Simulation summary

NiCuAl2 intermetallic in P4/mmm, (110) slab, 6.2 Å thick | optB86b-vdW (remark: doubtful: it includes the strain energy of another functional's geometry) | surface energy: 1.55 J/m²
(100)-oriented orthorhombic ZnSiN2 surface in Pna2_1, 7.9 Å thick | PBEsol | surface energy: 2.04 J/m²
(001)-oriented rocksalt HfN surface in Fm-3m, 4.5 Å thick | PET-OMat-S (machine-learned potential) | surface energy: 1.21 J/m²
(11-20)-oriented MnZnOTe surface in P3m1, 3.9 Å thick | PBE | surface energy: -0.09 J/m²
CdZnSe2 in R3m, (11-20) surface, 6.3 Å film | revPBE+D3(BJ) (remark: doubtful: it includes the strain energy of another functional's geometry) | surface energy: 0.56 J/m²
NiSi2 in Fm-3m, (111) surface, 12.4 Å film | PBE (remark: doubtful: it includes the strain energy of another functional's geometry) | surface energy: 1.01 J/m²
thorium ruthenium germanide ThRu2Ge2 in I4/mmm, (100) slab, 6.4 Å thick | PBEsol | surface energy: 2.11 J/m²
(100)-oriented ordered PbSe0.6Te0.4 surface in C2/m, 12.9 Å thick | PW91 (remark: doubtful: it includes the strain energy of another functional's geometry) | surface energy: 0.35 J/m²
RuAl2 intermetallic in I4/mmm, (110) slab, 8.9 Å thick | PBEsol (remark: doubtful: it includes the strain energy of another functional's geometry) | surface energy: 1.98 J/m²
zirconium oxide ZrO2 in Pnma, (010) slab, 8.0 Å thick | rigid-ion Morse (force field) | surface energy: 1.07 J/m² [observed: ZrO2 (monoclinic, P21/c): mean surface energy = 2.9 J/m² (surface enthalpy, hydrated surface, averaged over facets, calorimetry on nanoparticles)]
(001)-oriented α-cristobalite SiO2 surface, 5.3 Å thick | BKS (force field) | surface energy: 3.13 J/m² [observed: SiO2 (amorphous): mean surface energy = 0.259 J/m² (296 K, surface enthalpy, dried precipitated silica gel, heat of solution calorimetry)]
(010)-oriented chalcostibite CuSbS2 surface in Pnma, 9.6 Å thick | PBE | surface energy: 0.24 J/m²